Computed values

| compound | symmetry | system | method | remark | result |
|---|---|---|---|---|---|
| low-density a-InGaZnO₄ model with ρ = 4.75 g·cm⁻³ | - | O atom (neighbours Zn at 1.87 Å (which has 4 O), In at 2.04 Å (5 O), In at 2.10 Å (4 O); 2.84 Å from the defect) at interstitial H (charge -1; as H on metal; nearest metals In at 1.7 Å, Ga at 2.8 Å, Ga at 3.5 Å and Zn at 3.7 Å) | r2SCAN ΔSCF | not checked against measurements; a learned potential made the glass; usually not the lowest form at this charge; without the cell's charged background, about 0.2 eV higher per unit of positive charge | O 1s core-level binding energy shift relative to the O average in the defect-free film -0.98 eV |
| bare Cu(111) | - | O atom (in NO; bonded to N) of reacted FNO (split into F (on Cu) and NO (on Cu)), coverage 1.14 per nm² | r2SCAN ΔSCF on r2SCAN+rVV10 geometries | not checked against measurements; other products may be lower | ΔE_B(O 1s) relative to N-bonded O in FNO gas with the surface's pre-adsorption work function added -8.39 eV; initial-state O 1s chemical shift referenced to N-bonded O in the free FNO molecule, after adding the surface's pre-adsorption work function -2.23 eV; final-state relaxation contribution to the O 1s chemical shift from oxygen bonded to nitrogen in the free FNO molecule, vacuum-referenced by adding the adsorbate-free surface's work function -6.16 eV |
| non-crystalline In–Ga–Zn oxide with [In]:[Ga]:[Zn] = 2:1:2 | - | O atom (neighbours Zn at 1.98 Å (which has 4 O), Zn at 2.03 Å (5 O), In at 2.15 Å (6 O), In at 2.23 Å (5 O); 2.99 Å from the defect) at interstitial H (charge -1; as H on metal; nearest metals Zn at 1.8 Å, In at 1.8 Å, Zn at 3.0 Å, Ga at 3.0 Å and In at 3.0 Å) | HSE06 ΔSCF on r2SCAN geometries | not checked against measurements; a learned potential made the glass; usually not the lowest form at this charge; includes a lasting rearrangement of the glass; without the cell's charged background, about 0.2 eV higher per unit of positive charge | O 1s core-level binding energy shift relative to the O average in the defect-free film -0.31 eV |
| SiO₂-capped Si₀.₇₅Ge₀.₂₅(001) pseudomorphically strained to silicon | - | O atom (bonded to 2 Si at 1.65 to 1.66 Å with an angle of 149°; 4.1 Å from the defect's centre; 0.2 Å into the Si0.75Ge0.25 from the interface) at interstitial H (charge -1; 0.5 Å into the Si0.75Ge0.25 from the interface) in a stack | r2SCAN ΔSCF on HSE06 geometries | atoms' shifts narrowly missed their lab check; one small model of the interface; the alloy is an ordered stand-in | O 1s chemical shift relative to the same atom in the absence of the defect -0.34 eV |
| cassiterite (tin dioxide) | - | S incorporated on the O sublattice (S_O), charge 0, atom: O with 3 Sn at 1.94 to 2.04 Å, 4.2 Å from the defect | PBEsol ΔSCF on r2SCAN geometries | such values missed their lab check | O 1s BE shift vs. pristine crystal 0.45 eV |
| 4H-SiC | P63mc | interstitial O, 4H polytype, charge 0, on the C site with 4 Si at 1.88 to 1.90 Å, atom: O with 1 C at 1.41 Å and 2 Si at 1.59 to 2.00 Å, part of the defect | PBEsol ΔSCF on r2SCAN geometries | such values missed their lab check | O 1s core-level shift with respect to O_C in the +2 charge state -2.01 eV |
| baddeleyite-type hafnia | - | Sn incorporated on the Hf sublattice paired with a N interstitial (Sn_Hf–Nᵢ), charge -3, on the O site with 3 Hf at 2.04 to 2.14 Å, atom: O with 2 Hf at 2.03 Å, 1 Sn at 2.04 Å, 1 O at 2.41 Å and 1 N at 2.45 Å, 2.0 Å from the defect | PBEsol ΔSCF on r2SCAN geometries | such values missed their lab check | O 1s XPS chemical shift vs. the equivalent site in the defect-free crystal -0.76 eV; O 1s BE shift referenced to the mean over O sites in the pristine host -0.99 eV |
| non-crystalline In–Ga–Zn oxide with [In]:[Ga]:[Zn] = 2:1:3 | - | O atom (of a hydroxyl; neighbours Zn at 1.97 Å (which has 4 O), Ga at 2.18 Å (5 O), In at 2.26 Å (6 O); H at 1.009 Å; 1.01 Å from the defect) at interstitial H (charge -1; as a hydroxyl; nearest metals Ga at 2.4 Å, Zn at 2.5 Å, Zn at 2.5 Å, In at 2.5 Å and Zn at 2.6 Å) | HSE06 ΔSCF on r2SCAN geometries | a learned potential made the glass; it may ionize in a larger cell; metals trap two of the electrons, and in HSE06 such forms are almost never as stable as charge +1; includes a lasting rearrangement of the glass; without the cell's charged background, about 0.2 eV higher per unit of positive charge | O 1s core-level binding energy shift relative to the O average in the defect-free film 0.91 eV |
| amorphous HfO2 on amorphous Al2O3 | - | O atom (bonded to 1 Al at 1.80 Å and 2 Hf at 2.00 to 2.28 Å; 4.4 Å from the defect's centre; 1.4 Å into the amorphous HfO2 from the interface) at an O vacancy (charge +2; 1.0 Å into the amorphous Al2O3 from the interface) in a stack | r2SCAN ΔSCF on HSE06 geometries | atoms' shifts narrowly missed their lab check; one small model of the interface; includes a wider rearrangement of the stack | O 1s chemical shift relative to the same atom in the absence of the defect 0.38 eV |
| Cl-covered Si(100)-p(2×1) with all dimers doubly occupied (one Cl per dimer Si) | - | O atom (bonded to 2 Si of the surface) of reacted N2O (split into N2 (with no bond to the surface) and O (on Si)), coverage 0.85 per nm² | PBEsol ΔSCF on r2SCAN+rVV10 geometries | not checked against measurements; other products may be lower | O 1s binding energy shift relative to O bonded to N in gas-phase N₂O -4.79 eV |
| Si₀.₅Ge₀.₅(100) passivated with OH on the Si end and H on the Ge end of every dimer, switching sides from one dimer to the next in the row | - | O atom (in C5H8O2; bonded to C, and to Si of the surface; accepting an H bond from O) of reacted acetylacetone (enol) (inserted into a surface Ge-Si bond), coverage 0.82 per nm² | HSE06 ΔSCF on r2SCAN+rVV10 geometries | not checked against measurements; one random arrangement of the alloy; other products may be lower | O 1s core-level shift vs. C-bonded O in gaseous Hacac -0.96 eV |
| non-crystalline SiO₂ carrying 4.1 Si-CH₃ terminations per nm² of surface | - | O atom (in a molecule with no bond to the surface; bonded to C) of intact adsorbed benzaldehyde, coverage 0.69 per nm² | HSE06 ΔSCF on r2SCAN+rVV10 geometries | not checked against measurements; one small patch, and a learned potential made the glass; at best metastable, as a reacted form is lower | core-level O 1s binding-energy shift (relative to O bonded to C in gaseous benzaldehyde) -1.14 eV |
| non-crystalline In–Ga–Zn oxide with [In]:[Ga]:[Zn] = 2:1:1 | - | O atom (neighbours Ga at 1.91 Å (which has 4 O), Ga at 1.94 Å (4 O), Zn at 2.16 Å (4 O), In at 2.31 Å (5 O)), defect-free, quenched sample 1 | HSE06 ΔSCF on r2SCAN geometries | not checked against measurements; a learned potential made the glass | O 1s core-level binding energy shift relative to the O average in the defect-free film 0.50 eV |
| non-crystalline In–Ga–Zn oxide with [In]:[Ga]:[Zn] = 10:1:1 | - | O atom (neighbours In at 2.13 Å (which has 6 O), In at 2.16 Å (5 O), In at 2.16 Å (6 O), In at 2.23 Å (5 O); 2.61 Å from the defect) at interstitial H (charge -1; as H on metal; nearest metals In at 1.8 Å, In at 2.1 Å, In at 2.8 Å, In at 2.8 Å and In at 2.8 Å) | LAK ΔSCF on r2SCAN geometries | not checked against measurements; a learned potential made the glass; usually not the lowest form at this charge; without the cell's charged background, about 0.2 eV higher per unit of positive charge | O 1s core-level binding energy shift relative to the O average in the defect-free film 0.10 eV |
| 2H-molybdenum disulphide | P6₃/mmc, no. 194 | F incorporated on the S sublattice paired with O incorporated on the S sublattice (F_S–O_S), 2H polytype, at the measured lattice, charge +1, atom: O with 3 Mo at 2.04 Å and 1 F at 2.38 Å, part of the defect | HSE06 ΔSCF on r2SCAN geometries | such values missed their lab check | O 1s core-level shift with respect to O_S in the 0 charge state 0.75 eV |
| a-In-Zn-O (cation ratio In:Zn = 1:2) | - | O atom (of a hydroxyl; neighbours Zn at 2.04 Å (which has 4 O), Zn at 2.06 Å (3 O), Zn at 2.10 Å (5 O); H at 0.970 Å; 0.97 Å from the defect) at interstitial H (charge -1; as a hydroxyl; nearest metals Zn at 2.5 Å, Zn at 2.5 Å, Zn at 2.6 Å, Zn at 2.6 Å and In at 2.7 Å) | LAK ΔSCF on r2SCAN geometries | a learned potential made the glass; it may ionize in a larger cell; metals trap two of the electrons, and in HSE06 such forms are almost never as stable as charge +1; without the cell's charged background, about 0.2 eV higher per unit of positive charge | O 1s core-level binding energy shift relative to the O average in the defect-free film 1.53 eV |
| Cu2O | Pn-3m | vacancy of O next to interstitial H, charge -1, atom: O with 4 Cu at 1.82 to 1.89 Å, 2.5 Å from the defect | r2SCAN ΔSCF | such values missed their lab check; less sure, as charge may have moved towards the hole | O 1s BE shift vs. pristine crystal -0.92 eV; final-state term of the O 1s CLS (referenced to the defect-free bulk) -0.13 eV |
| HZO (HfZrO₄) | Pc, no. 7 | vacant O site paired with a H interstitial (Vac_O–Hᵢ), polar orthorhombic phase, Hf and Zr in alternate (001) planes, charge -3, on the O site with 2 Zr at 2.04 to 2.16 Å and 1 Hf at 2.13 Å, atom: O with 2 Hf at 2.05 to 2.14 Å and 2 Zr at 2.05 to 2.85 Å, 4.0 Å from the defect | r2SCAN ΔSCF | such values missed their lab check | O 1s XPS chemical shift vs. the equivalent site in the defect-free crystal -0.79 eV; O 1s BE shift referenced to the mean over O sites in the pristine host -0.57 eV; initial-state term of ΔE_B(O 1s) (defective minus perfect crystal, same site) -0.78 eV; screening contribution to the O 1s binding-energy shift with respect to the corresponding site in the pristine crystal -0.01 eV |
| amorphous ZrO₂/amorphous Al₂O₃ heterostructure | - | O atom (bonded to 3 Zr at 2.05 to 2.17 Å; 2.3 Å from the defect's centre; 0.8 Å into the amorphous ZrO2 from the interface) at interstitial H (charge -1; 0.1 Å into the amorphous Al2O3 from the interface) in a stack | r2SCAN ΔSCF on HSE06 geometries | atoms' shifts narrowly missed their lab check; one small model of the interface | O 1s chemical shift relative to the same atom in the absence of the defect -0.11 eV |
| a-In-Zn-O (cation ratio In:Zn = 1:1) | - | O atom (neighbours Zn at 1.91 Å (which has 4 O), Zn at 1.97 Å (4 O), Zn at 2.07 Å (4 O), In at 2.20 Å (5 O); 2.55 Å from the defect) at interstitial H (charge -1; as H on metal; nearest metals Zn at 1.7 Å, In at 1.8 Å, Zn at 2.5 Å, In at 2.8 Å and Zn at 3.3 Å) | HSE06 ΔSCF on r2SCAN geometries | not checked against measurements; a learned potential made the glass; usually not the lowest form at this charge; without the cell's charged background, about 0.2 eV higher per unit of positive charge | O 1s core-level binding energy shift relative to the O average in the defect-free film -0.18 eV |
| wurtzite ZnO | P63mc | F on O's site next to Mg on Zn's site, charge +1, atom: O with 1 Mg at 1.94 Å and 3 Zn at 1.97 to 1.98 Å, 1.9 Å from the defect | HSE06 ΔSCF on r2SCAN geometries | such values missed their lab check | O 1s BE shift vs. pristine crystal 0.39 eV |
| nitrided SiO2 on the polar faces of 4H-SiC | - | O atom (bonded to 1 H at 1.03 Å, 1 C at 1.57 Å and 1 Si at 1.79 Å; bonded to the added H; 0.7 Å into the amorphous SiO2 from the interface at the C face (000-1) of 4H-SiC) at interstitial H (charge +1; 0.8 Å into the amorphous SiO2 from the interface at the C face (000-1) of 4H-SiC) in a stack | HSE06 ΔSCF | atoms' shifts narrowly missed their lab check; one small model of the interface | O 1s BE shift (reference: mean peak position inside the amorphous SiO₂, defect absent) 2.57 eV |
| a-In-Ga-O (cation ratio In:Ga = 3:1) | - | O atom (neighbours Ga at 1.83 Å (which has 4 O), In at 2.10 Å (5 O), In at 2.13 Å (5 O); 3.0 Å from the defect) at an O vacancy holding one H (charge +1; as H on metal; the missing O was bonded to 3 In and 1 Ga; nearest metals Ga at 1.7 Å, In at 2.2 Å, In at 2.5 Å, Ga at 3.3 Å and In at 3.4 Å) | r2SCAN ΔSCF | not checked against measurements; a learned potential made the glass; without the cell's charged background, about 0.2 eV higher per unit of positive charge | O 1s core-level binding energy shift relative to the O average in the defect-free film 0.02 eV |
| hydroxylated m-ZrO₂(1̄11) slab with 4.5 bridge-bonded OH per nm² of surface | - | O atom (bonded to C, and to Zr of the surface) of intact adsorbed acetic acid, coverage 0.75 per nm² | HSE06 ΔSCF on r2SCAN+rVV10 geometries | not checked against measurements; at best metastable, as a reacted form is lower; a bond of the surface opens | O 1s binding energy shift relative to O bonded to C in gas-phase AcOH -1.37 eV |